Au₂CdSnS₃Te (space group Cm) was studied in WC, where its density of states within about 0.2 eV of the Fermi level equals 0.094 states/eV per atom.

Within PBEsol+SOC, Sr2FeO2F2 (space group I4/mmm) (-3.6% uniaxial strain along [110]) is found to have a density of states within about 0.2 eV of the Fermi level of 0.313 states/eV per atom, a largest spin moment on one atom of 2.904 μB and a largest orbital moment on one atom, in size of 0.039 μB.